Q: What does AM05 give for cubic Ni₃GaN (space group Pm3̄m) (on the lattice of Mn3GaN)?
A: The density of states within about 0.2 eV of the Fermi energy is 0.384 states/eV per atom and the maximum spin magnetic moment on a single atom is 0.000 Bohr magnetons.

Task: estimate the PBEsol result for rhombohedral InGa₂AlO₆ (space group R3) (+1% uniaxial strain along [1-100], other dimensions held).
Answer: ΔE vs. the undeformed cell 0.967 meV atom⁻¹ and uniaxial normal stress (compression negative) 3.509 GPa

Task: estimate the PBEsol result for hexagonal ZrSiC₂ (space group P6₃mc).
Answer: heat of formation 0.0 eV atom⁻¹

Q: What does PBEsol give for hexagonal ScAl₂N₃ (space group P6₃mc) (+2.25% shear strain between [1-100] and [11-20])?
A: The ε_s is 11.